Calculated properties

Task: estimate the HSE06 hybrid DFT result for K4Au2PBi (#38) (+2% strain along the [100] axis, no transverse cell relaxation) (remark: doubtful).
Answer: hole mass (harmonic mean over directions) 1.060 m_e

Task: estimate the DFT-LDA result for VAu3 (#221).
Answer: density of states within about 0.2 eV of the Fermi level 0.955 states/eV per atom, mean Fermi velocity 2.701 10⁵ m/s, spin polarisation near the Fermi level 35.65 % and largest spin moment on one atom 2.393 μB